{"formula": "β-trisilicon tetranitride", "case": "Sb_N, at the N site with 3 Si neighbors (average distance 1.74 Å), spin moment 1 μB in the +1 charge state and 0 μB in the 0 charge state", "xc": "r2SCAN meta-GGA", "remark": "it has rearranged away from the named sites; one charge is never the lowest (negative U); such energies were too low in their lab check", "vertical emission energy for recombination of a conduction band electron with the defect in charge state +1 [eV]": 2.49, "vertical photoionization energy for electron emission from charge state 0 [eV]": 4.75, "vertical photoluminescence energy for hole capture at charge 0 [eV]": 0.24, "vertical optical transition energy for hole ionization at q = +1 [eV]": 2.50}
{"formula": "gas-phase dissociative electron attachment e⁻ + WOCl4(OMe2) → WOCl4⁻ + Me2O", "xc": "PBE0-D3(BJ)//ωB97X-D3(BJ)", "remark": "not checked against measurements", "thermochemical reaction threshold ΔE(0 K) [eV]": -2.92}
{"formula": "bcc Mo(110) / CrB-type HfAl(001) junction", "case": "from bottom to top, 12:5 cell coincidence, strain no more than 2.6%, close-packed rows aligned", "xc": "r2SCAN meta-GGA", "remark": "this method missed its lab check; an idealized interface; it has moments that may be an artifact", "work of adhesion between bottom Mo and top HfAl [J/m2]": 3.86}
{"formula": "*Al(CH3)3Cl → *Al(CH3)2Cl + *CH3 on the Al-terminated (110) facet of Al3Ti", "xc": "RPBE//rev-vdW-DF2", "activation barrier relative to the adsorbed reactant [eV]": 0.48}
{"formula": "one Ag atom on free-standing pristine monolayer WSe2 in the 1H phase, under 6% biaxial tension", "case": "in its adsorbed configuration", "xc": "r²SCAN+rVV10", "remark": "this method missed its lab check", "distance from the sheet's mid-plane [Å]": 3.20}
{"formula": "aqueous cleavage of the Ti-N bond of Ti(OH)3-NHTi(OH)3 (a cluster model of the oxidised surface of a nitride of Ti) by acetic acid", "case": "extra explicit waters: 3, etchant: 1 M, path: new group binds to the metal first", "xc": "LC-ωPBE-D3(BJ)/SMD//B3LYP-D4", "remark": "this method missed its lab check; a lower path may exist; the metal has fewer neighbors than in many solids, so may react far more easily than its film; the metal may hold too few waters; ωB97M-V's barriers on metals are below measured ones; forms with a further bridge, which can be much lower, were left out", "ΔG‡(25 °C, largest rise from reactants or any earlier minimum) [kJ/mol]": 25.4, "log10 of the per-bond transition state theory rate in s⁻¹ at 25 °C in 1 M etchant": 8.3}
{"formula": "organosilicate glass (SiCOH) with 25% of the bridging O atoms replaced by CH2 (Si32C16O48H32 supercell)", "case": "one triplet O2 molecule, at one cell's bottleneck, in a ring of 7 Si and 7 O atoms, centred 2.43 Å from the nearest atom of the undisturbed glass, closest contact O to O 2.67 Å, at the transition state", "xc": "r²SCAN+rVV10", "remark": "the glass is a bond-switching model; the search can miss sites where the gas takes an electron or reacts", "net Bader charge on the molecule [e]": -0.03, "retained fraction of the free molecule's spin moment, m/m_free": 0.99, "molecular bond length [Å]": 1.224, "greatest distance moved by any atom of the glass [Å]": 0.23, "glass strain energy [eV]": 0.12}
{"formula": "gaseous InF2Cl⁻", "case": "doublet, anion of: chlorodifluoroindium", "xc": "ωB97X-D3(BJ)", "zero-point vibrational energy [eV]": 0.102}
{"formula": "gas-phase negative ion formation via e⁻ + MnO3 → MnO2 + O⁻", "xc": "PBE0-D3(BJ)//ωB97X-D3(BJ)", "remark": "not checked against measurements; the double hybrid and the other functionals disagree", "thermochemical reaction threshold ΔE(0 K) [eV]": 2.13}
{"formula": "ordered Hf0.5Zr0.5O2", "sg": "Cmmm, no. 65", "case": "Ge_Hf", "xc": "r²SCAN with HSE06 band edges", "zero-phonon line (ZPL) for hole capture at q = -2 [eV]": 3.39, "reorganisation energy λ for hole capture by a centre of charge -2 [eV]": 1.19, "average phonon energy ⟨ħω⟩ for hole trapping at a defect of charge -2 [meV]": 61, "Huang–Rhys factor (lower bound) for hole capture in the -2 charge state": 19.6, "classical barrier ΔEb for non-radiative hole capture in the -2 charge state [eV]": 1.01, "300 K emission peak width (FWHM) for capture of a VBM hole by the -2 charge state [eV]": 0.70}
{"formula": "amorphous In-Zn-O with In:Zn = 2:1", "case": "O atom (bonded to 1 In and 3 Zn; 3.87 Å from the defect) at interstitial H (charge -1; as a hydroxyl; nearest metals Zn at 2.5 Å, Zn at 2.6 Å, In at 2.6 Å, In at 2.6 Å and In at 2.8 Å)", "xc": "r2SCAN meta-GGA", "remark": "not checked against measurements; a learned potential made the glass; it may ionize in a larger cell; metals trap two of the electrons, and in HSE06 such forms are almost never as stable as charge +1; includes a lasting rearrangement of the glass; without the cell's charged background, about 0.2 eV higher per unit of positive charge; with the core hole its sign may differ", "initial-state O 1s core-level shift (CLS) from the mean O binding energy in the defect-free film [eV]": -0.09, "initial-state ΔBE(O 1s) vs. the same atom without the defect [eV]": -0.09}
{"formula": "HCl adsorbed on GaAs(100)-(2×2), ending in As-S pairs", "case": "molecular adsorption, coverage 0.78 nm⁻²", "xc": "RPBE-D3//r²SCAN+rVV10", "remark": "not checked against measurements", "adsorption energy (negative if bound) [eV]": -0.34}